Computed values

CaNi2GeSi (space group P4/nmm), on the lattice of CaPt2GeSi by MACE-MPA-0 (machine-learned potential) → Hill-averaged shear modulus GH 29.31 GPa, isotropic Young's modulus in the Voigt–Reuss–Hill (VRH) scheme 72.81 GPa, single-crystal elastic constant C11 98.99 GPa, single-crystal elastic constant C12 10.41 GPa, single-crystal elastic constant C13 30.56 GPa, single-crystal elastic constant C33 82.16 GPa
PuCo₂ (space group Fd3̄m, no. 227) by DFT-PBEsol (remark: doubtful: the cell is unstable against strain in DFT) → Hill-averaged shear modulus GH 46.88 GPa, isotropic Young's modulus in the Voigt–Reuss–Hill (VRH) scheme 125.6 GPa, single-crystal elastic constant C11 176.4 GPa, single-crystal elastic constant C12 107.2 GPa, single-crystal elastic constant C44 57.46 GPa, Poisson's ratio (Voigt–Reuss–Hill average) 0.339